Computed values

formula  symmetry  case  observed  functional  result
CsRbPt3S4  Cmmm  -  -  DFT (r2SCAN)  density 6.487 g/cm³; mean distance to the nearest neighbour 2.650 Å; lattice constant a 10.95 Å; lattice constant b 13.53 Å; lattice constant c 6.439 Å
HgCdTe2  R3m, rhombohedral  -  -  DFT-PBE  density 6.460 g/cm³; mean distance to the nearest neighbour 2.871 Å; lattice constant a 4.695 Å; lattice constant c 22.95 Å; mean distance from the Te site to its 4 nearest neighbours 2.873 Å
WSeTe  P-3m1, trigonal  -  -  rVV10  density 9.034 g/cm³; mean distance to the nearest neighbour 2.646 Å; lattice constant a 3.473 Å; lattice constant c 13.74 Å; mean distance from the W site to its 6 nearest neighbours 2.673 Å
tetragonal perovskite ZrSrO3  -  -  density = 5.3 g/cm³ (tetragonal perovskite, 1173 K, theoretical density), a = 5.85, c = 8.295 Å (tetragonal, high-temperature form, above 900 C)  DFT (r2SCAN)  density 5.396 g/cm³; mean distance to the nearest neighbour 2.198 Å; lattice constant a 5.778 Å; lattice constant c 8.365 Å; shortest distance from Zr to another atom 2.091 Å
BiHg3  Fm-3m, cubic  -  -  DFT-PBEsol  density 13.46 g/cm³; mean distance to the nearest neighbour 3.191 Å; lattice constant a 7.368 Å; mean distance from the Hg site to its 8 nearest neighbours 3.191 Å
ZrCu2Sb2  P-3m1, trigonal  -  -  DFT-PBEsol  density 7.670 g/cm³; mean distance to the nearest neighbour 2.579 Å; lattice constant a 4.295 Å; lattice constant c 6.259 Å; mean distance from the Sb site to its 7 nearest neighbours 2.796 Å
TlGdSeTe  R3m, rhombohedral  -  -  DFT-PBE  density 7.153 g/cm³; mean distance to the nearest neighbour 3.097 Å; lattice constant a 4.368 Å; lattice constant c 23.95 Å; mean distance from the Gd site to its 6 nearest neighbours 3.028 Å
CrScO3  R3c, rhombohedral  ferromagnetic (0001) planes stacked antiferromagnetically  -  DFT-PBE  density 4.486 g/cm³; mean distance to the nearest neighbour 2.004 Å